DFT results

* LuSCl in P2$_1$/c: r²SCAN+rVV10 atomic volume 22.8 A^3/atom
* KCrVO$_6$ in P2$_1$: r²SCAN+rVV10 crystal density 3.24 g/cc, E$_{coh}$ 5.18 eV per atom
* BaRh$_2$Pb$_2$ in I4/mmm: DFT-r2SCAN crystal density 9.79 g/cc, E$_{coh}$ 4.12 eV per atom, DOS(E$_F$) 0.30 per eV per atom
* PaU$_2$Sb$_2$N$_3$ in P4/nmm: DFT-r2SCAN E$_f$ -1.42 eV per atom